Compound & Case & Method & Remark & Result \\
\hline
amorphous TiO$_{2}$ film surface with an areal OH density of 4.1/nm² & trimethoxy(propyl)silane adsorbed, 1.46 nm² cell & r2SCAN+rVV10 & not checked against measurements; one patch of a glass that a learned potential made & molecular adsorption energy (negative if bound) -1.39 eV \\
HCl on the Al-terminated (110) surface of Al$_{3}$Ta & - & rev-vdW-DF2 & - & intramolecular Cl–H bond length of the adsorbed species 1.32 Å \\